First-principles data

[r2SCAN meta-GGA] hexagonal Ti (titanium) in P63/mmc, #194, Ir hopping between interstitial positions: local magnetic moment on Ir in the transition state = 0 Bohr magnetons, relaxation volume ΔV_rel at the transition state = 18.0 Å3, minimum Ir-Ti distance at the transition state = 2.30 angstrom